Calculations on an H atom (of a hydroxyl; nearest O at 0.990 and 1.83 Å; its O has In at 2.16 Å (which has 6 O), In at 2.17 Å (5 O), In at 2.33 Å (5 O)) at interstitial H (charge +1; as a hydroxyl; nearest metals In at 2.6 Å, In at 2.6 Å, In at 2.7 Å, Zn at 2.8 Å and Zn at 2.9 Å) in amorphous indium zinc oxide with an atomic In:Zn ratio of 2:1 with LAK on r²SCAN geometries (remark: such values missed their lab check, which had only other elements; a learned potential made the glass) yield a C_Q (e²qQ/h) of ²H of 0.221 MHz and an EFG tensor asymmetry of 0.04.